DFT results

According to r2SCAN meta-GGA, hexagonal Cd₂K (P6₃/mmc) has a volume of 29 A^3/atom.
According to HSE06+D3, orthorhombic NaRbTe (Pnma) has a volume of 33 A^3/atom.